r2SCAN+rVV10 predicts that CuK2O2 in Cmmm has a density of 3.79 g/cm³, an energy above competing phases of 71 meV/atom and a cohesive energy of 3.50 eV/atom.